| crystal | case | method | remark | decadic logarithm of the uptake rate ratio r(Pt(111))/r(SiO2) at 250 °C | decadic logarithm of the uptake rate ratio r(Pt(111))/r(SiO2) at 350 °C |
|---|---|---|---|---|---|
| bare Pt(111) versus amorphous SiO2 with 4.1 OH per nm² | initial uptake of dicarbonyl(methylcyclopentadienyl)(nitrosyl)molybdenum with no inhibitor, precursor at 10 Pa | transition-state theory on optB88-vdW//r²SCAN+rVV10 (no better than guessing on published processes) | r2SCAN+rVV10 missed its lab check on sticking probabilities; first steps on ideal surfaces, not a film's selectivity; one patch of a glass that a learned potential made; the slab has a lower form; this approach missed its lab check on selectivity; uptake on Pt(111) may be too high | 9.9 | 9.1 |